Simulation summary

At the rev-vdW-DF2 level, Hacac adsorbed on Al/Cu-terminated θ-CuAl2(101) (Hacac: acetylacetone (enol)) shows a minimum bond length from adsorbed-species oxygen to surface aluminum of 1.91 Å, a minimum bond length from adsorbed-species carbon to surface aluminum of 2.07 Å, a longest carbon-carbon bond length in the adsorbate of 1.51 Å and a longest C–O bond in the adsorbed species of 1.59 Å. According to rev-vdW-DF2, adsorbed COOH on the Al-terminated ZrAl3(110) slab in the D0₂₃ structure has a minimum bond length from adsorbed-species oxygen to surface aluminum of 1.89 Å, a minimum bond length from adsorbed-species carbon to surface aluminum of 2.04 Å, a longest O–C bond in the adsorbed species of 1.33 Å and an O-H bond length of the adsorbed species of 0.99 Å.